the reaction Ni(tmeda)Cl* + AlH(CH3)2Cl* → NiH(tmeda)Cl* + Al(CH3)2Cl* on Al/Ni-terminated NiAl(110), tmeda: tetramethylethylenediamine; optB88-vdW//rev-vdW-DF2 (remark: the same calculation in rev-vdW-DF2 missed its lab check; an earlier saddle may be higher; further bonds break past the saddle; the top lies below the separated reactants or products); activation barrier from the separately adsorbed reactants -0.02 eV
Al3Hf (I4/mmm), C_Al defect, Al on 2b sites, Al3Ti prototype (D0_22); RPBE (remark: not checked against measurements); formation energy relative to that of C's most stable site (extreme Al-rich limit, where a native defect costs no energy) 1.44 eV; formation energy relative to that of C's most stable site (extreme Hf-rich limit, where a native defect costs no energy) 0.72 eV; formation energy relative to that of C's most stable site (chemical potentials midway between their two extremes) 1.08 eV
clean (111) facet of Cu2O, ordered monolayer of the thiol C7H8S (R-SH → RS* + H*, R = benzyl, H* on a surface anion), packing density 3.23 molecules/nm², 1 per supercell; r²SCAN+rVV10 on rev-vdW-DF2 geometries (remark: this kind of calculation missed its lab check; such changes were mostly too negative; a non-stoichiometric surface may be more stable; includes a rearrangement of the surface); change in work function on coating (the step in the vacuum level, with no band bending) -1.23 eV
RhAl (Pm-3m), randomly placed F atoms on Rh sites, 2.8 per 100 lattice sites, or 6% of the Rh sites; DFT-PBEsol (remark: many defects may have changed form on relaxing); root-mean-square displacement of the atoms from their lattice sites 0.14 Å; largest principal strain against the perfect crystal at equal volume (in any cell, uncertain by up to 2 points) 0.4 %
cubic In2O3, Va_In defect, charge -2, spin 1/2, on the In site with 6 O at a mean 2.19 Å, about C1 symmetry, nucleus: In with 6 O at 2.15 to 2.20 Å, 2.2 Å from the atom with the most spin; hybrid DFT (HSE06) (remark: this charge is never the stable one; the isotropic part lacks core polarization); isotropic ¹¹⁵In hyperfine coupling a -162 MHz; axial ¹¹⁵In hyperfine coupling b (A∥ = a + 2b) -0.71 MHz
a-Ga-Zn-O (cation ratio Ga:Zn = 1:1), O atom (bonded to 3 Zn; 3.35 Å from the defect) at an O vacancy (charge +2; the missing O was bonded to 2 Ga and 2 Zn; nearest metals Ga at 1.8 Å, Ga at 2.4 Å, Zn at 2.5 Å, Zn at 2.8 Å and Zn at 2.8 Å); DFT (r2SCAN) (remark: such values missed their lab check; a learned potential made the glass; includes a lasting rearrangement of the glass); quadrupole coupling C_Q of ¹⁷O 3.68 MHz; field-gradient asymmetry η 0.83
silicon dangling bond with three oxygen back bonds near the interface between SiO2 and Si(001) (model 3), 3.6 Å into the amorphous SiO2 from interface 2, total charge 0, reaction: Si-H + HF → Si-F + H2; HISS (remark: one path at one site in one model; more than one step, with one saddle converged; not checked against measurements); forward barrier 1.87 eV; reverse barrier 2.77 eV
amorphous InGaZnO_x (In/Ga/Zn molar ratio 1/1/4), O atom (bonded to 1 In and 3 Zn; 2.67 Å from the defect) (the higher in coupling of 2 such) at an O vacancy holding one H (charge -1; as H on metal; the missing O was bonded to 4 Zn; nearest metals Zn at 1.5 Å, Zn at 1.7 Å, In at 2.1 Å, Zn at 2.7 Å and Zn at 3.3 Å); HSE06 on r²SCAN geometries (remark: such values missed their lab check; a learned potential made the glass; it may ionize in a larger cell; metals trap two of the electrons, and in HSE06 such forms are almost never as stable as charge +1); quadrupole coupling C_Q of ¹⁷O 2.73 MHz
gas-phase reaction W(CO)5(SMe2) → W(CO)5 + Me2S; a collision-limit estimate on PBE0-D3(BJ) (remark: not checked against measurements); log10 of an upper bound on the high-pressure rate constant in s⁻¹ (200 °C) 0.9; log10 of an upper bound on the high-pressure rate constant in s⁻¹ (300 °C) 4.0; log10 of an upper bound on the high-pressure rate constant in s⁻¹ (400 °C) 6.2
NH2* → NH* + H* step on an Rh(111) surface pre-dosed with 7.9 NH per nm², slab area 1.01 × 10⁻¹⁴ cm² per cell; rev-vdW-DF2 (remark: the barrier may be too high, as the path starts above the reactants' lowest state); N-H distance in the transition state (breaking bond) 1.42 Å; magnitude of the transition state's imaginary frequency (rigid slab) 1079 cm-1; net Bader charge on the adsorbate in the transition state -0.42 e; zero-point correction to the forward barrier -0.17 eV
gaseous SiF(NHMe), name: fluoro(methylamido)silicon; ωB97X-D3(BJ); Si-F distance 1.630 Å; Si-N distance 1.701 Å; F-Si-N angle 100 degrees
Si-terminated NiSi2(111) with one Ni atom 0.7 Å below the surface replaced by Mg, Mg moves off-site on relaxation; r²SCAN+rVV10 on rescaled rev-vdW-DF2 geometries (remark: the same calculation in rev-vdW-DF2 missed its lab check on pure metals); substitution energy (Mg taken from solid Mg, Ni returned to ferromagnetic solid Ni) 1.85 eV
amorphous InGaZnO_x (In/Ga/Zn molar ratio 2/1/1), O atom (neighbours Ga at 1.91 Å (which has 4 O), Ga at 1.94 Å (4 O), Zn at 2.16 Å (4 O), In at 2.31 Å (5 O)), defect-free, melt-quenched sample 1, broadened by 1 eV, energy scale aligned to the experimental peak of ZnO; r²SCAN with a full core hole (remark: such values missed their lab check; a learned potential made the glass); onset of the O K-edge absorption (where the cross-section reaches 0.25 Mb) 532.31 eV; centroid of the O K-edge absorption (over 528 to 548 eV) 538.42 eV; peak energy of the O K-edge absorption (1st of 3 peaks) 534.4 eV; peak energy of the O K-edge absorption (2nd of 3 peaks) 536.2 eV; peak energy of the O K-edge absorption (3rd of 3 peaks) 538.1 eV
gaseous GaCl2(NHtBu), name: (tert-butylamido)dichlorogallium; PBE0-D3(BJ)//ωB97X-D3(BJ); vertical ionization energy 8.96 eV
ZnInGaO4 (R3m), Nb_In defect, ordered cell, defect charge +2, defect density 1e20 cm⁻³, relaxation time approximation at 300 K, scattering by free carriers not included; PBEsol (partly with r²SCAN force constants) + T-matrix and Boltzmann transport (remark: the same calculation in r2SCAN missed its lab check on dopants that give free carriers; the defect's scattering is probably a little low; the change in the bonds probably reaches beyond the atoms calculated; the real, disordered material conducts heat much less well); phonon frequency (below which 50% of the heat is carried) 1.3 THz; phonon mean free path (below which 50% of the heat is carried) 220 nm
clean Ru(0001), bis(ethylcyclopentadienyl)ruthenium adsorbed on a full inhibitor layer of benzenethiol (bound by PhSH → C6H5* + S* + ½ H2; 1.9 per nm²), less one molecule per cell,, 1.57 nm² of surface per supercell; r²SCAN+rVV10 (remark: not checked against measurements; the inhibitors move aside, over an unknown barrier); molecular adsorption energy (negative if bound) -1.64 eV